Zr3NiIr2ZnIn2 [Amm2], 193Ir Mössbauer spectrum / r²SCAN / Ir quadrupole splitting 5.43 mm/s / electric field gradient Vzz at Ir 35.0 ×10²¹ V/m² / asymmetry parameter of the electric field gradient at Ir 0.22
TaCoIr [C2/m], 193Ir Mössbauer spectrum / r²SCAN / Ir quadrupole splitting -1.25 mm/s / electric field gradient Vzz at Ir -7.82 ×10²¹ V/m² / asymmetry parameter of the electric field gradient at Ir 0.48
Zn2AuIr [P4/mmm], 193Ir Mössbauer spectrum / r²SCAN / Ir quadrupole splitting 1.33 mm/s / electric field gradient Vzz at Ir 8.59 ×10²¹ V/m² / asymmetry parameter of the electric field gradient at Ir 0.00
IrCa2Ge2 [P4/mbm], 193Ir Mössbauer spectrum / r²SCAN / Ir quadrupole splitting 4.70 mm/s / electric field gradient Vzz at Ir 30.5 ×10²¹ V/m² / asymmetry parameter of the electric field gradient at Ir 0.00
Ag2IrLa3 [Cmmm], 193Ir Mössbauer spectrum / r²SCAN / Ir quadrupole splitting -1.13 mm/s / electric field gradient Vzz at Ir -6.87 ×10²¹ V/m² / asymmetry parameter of the electric field gradient at Ir 0.66
In2AuAg6 [C2/m], 197Au Mössbauer spectrum / r²SCAN / Au quadrupole splitting -0.85 mm/s / electric field gradient Vzz at Au -7.99 ×10²¹ V/m² / asymmetry parameter of the electric field gradient at Au 0.19
Zn3AuRh2 [Cmmm], 197Au Mössbauer spectrum / r²SCAN / Au quadrupole splitting 2.58 mm/s / electric field gradient Vzz at Au 24.0 ×10²¹ V/m² / asymmetry parameter of the electric field gradient at Au 0.27
AuPt6Mn [P4/mmm], 197Au Mössbauer spectrum / r²SCAN / Au quadrupole splitting 0.33 mm/s / electric field gradient Vzz at Au 3.07 ×10²¹ V/m² / asymmetry parameter of the electric field gradient at Au 0.00
Zn3AuPtRhZr3 [P-6], 197Au Mössbauer spectrum / r²SCAN / Au quadrupole splitting 2.12 mm/s / electric field gradient Vzz at Au 20.0 ×10²¹ V/m² / asymmetry parameter of the electric field gradient at Au 0.00
IrCo3 [I4/mmm], 193Ir Mössbauer spectrum / r²SCAN / Ir quadrupole splitting 0.35 mm/s / electric field gradient Vzz at Ir 2.27 ×10²¹ V/m² / asymmetry parameter of the electric field gradient at Ir 0.00
BaIr2Ga2 [Fddd], 193Ir Mössbauer spectrum / r²SCAN / Ir quadrupole splitting 4.80 mm/s / electric field gradient Vzz at Ir 31.1 ×10²¹ V/m² / asymmetry parameter of the electric field gradient at Ir 0.06
Ga4AuAg4 [I4/mmm], 197Au Mössbauer spectrum / r²SCAN / Au quadrupole splitting -0.64 mm/s / electric field gradient Vzz at Au -6.07 ×10²¹ V/m² / asymmetry parameter of the electric field gradient at Au 0.00
NiRhIrPt [P4mm], 193Ir Mössbauer spectrum / r²SCAN / Ir quadrupole splitting 0.45 mm/s / electric field gradient Vzz at Ir 2.93 ×10²¹ V/m² / asymmetry parameter of the electric field gradient at Ir 0.00
IrCo3Ti4 [R-3m], 193Ir Mössbauer spectrum / r²SCAN / Ir quadrupole splitting -0.47 mm/s / electric field gradient Vzz at Ir -3.07 ×10²¹ V/m² / asymmetry parameter of the electric field gradient at Ir 0.00
CrRhIr [I4mm], 193Ir Mössbauer spectrum / r²SCAN / Ir quadrupole splitting 0.84 mm/s / electric field gradient Vzz at Ir 5.30 ×10²¹ V/m² / asymmetry parameter of the electric field gradient at Ir 0.42
IrNi2Sc4 [R-3m], 193Ir Mössbauer spectrum / r²SCAN / Ir quadrupole splitting 0.19 mm/s / electric field gradient Vzz at Ir 1.21 ×10²¹ V/m² / asymmetry parameter of the electric field gradient at Ir 0.00
AuCa3Si2 [P21/c], 197Au Mössbauer spectrum / r²SCAN / Au quadrupole splitting -4.92 mm/s / electric field gradient Vzz at Au -41.7 ×10²¹ V/m² / asymmetry parameter of the electric field gradient at Au 0.84
Al3AuSc6 [P21/m], 197Au Mössbauer spectrum / r²SCAN / Au quadrupole splitting -1.79 mm/s / electric field gradient Vzz at Au -15.3 ×10²¹ V/m² / asymmetry parameter of the electric field gradient at Au 0.81
In6AuSr2 [P-3m1], 197Au Mössbauer spectrum / r²SCAN / Au quadrupole splitting -0.38 mm/s / electric field gradient Vzz at Au -3.61 ×10²¹ V/m² / asymmetry parameter of the electric field gradient at Au 0.00
Ga2Au2ZrCa [P-6m2], 197Au Mössbauer spectrum / r²SCAN / Au quadrupole splitting 4.18 mm/s / electric field gradient Vzz at Au 39.4 ×10²¹ V/m² / asymmetry parameter of the electric field gradient at Au 0.00
Ir2SrBaN2 [P-4m2], 193Ir Mössbauer spectrum / r²SCAN / Ir quadrupole splitting -8.55 mm/s / electric field gradient Vzz at Ir -55.4 ×10²¹ V/m² / asymmetry parameter of the electric field gradient at Ir 0.08
Sn2Ir2Ba [I4/mmm], 193Ir Mössbauer spectrum / r²SCAN / Ir quadrupole splitting -0.64 mm/s / electric field gradient Vzz at Ir -4.14 ×10²¹ V/m² / asymmetry parameter of the electric field gradient at Ir 0.00
SnAu2Sr3 [P4/mmm], 197Au Mössbauer spectrum / r²SCAN / Au quadrupole splitting 0.59 mm/s / electric field gradient Vzz at Au 5.52 ×10²¹ V/m² / asymmetry parameter of the electric field gradient at Au 0.00
NiPdAuZn [F-43m], 197Au Mössbauer spectrum / r²SCAN / Au quadrupole splitting 0.00 mm/s / electric field gradient Vzz at Au 0.021 ×10²¹ V/m² / asymmetry parameter of the electric field gradient at Au 0.00